Simulation summary

According to r²SCAN, BaMnO2 [P3121] has an average volume per atom of 16.9 Å³ per atom.